Calculated properties

* AlCu5Pt2 in Pbam: DFT-r2SCAN minimum platinum–aluminum bond distance d_min 2.53 Å, closest Cu–Cu contact distance 2.58 Å
* Ba2CuTi2F14 in C2/c: DFT-r2SCAN minimum titanium–fluorine bond distance d_min 1.81 Å, minimum copper–fluorine bond distance d_min 1.82 Å, minimum barium–fluorine bond distance d_min 2.60 Å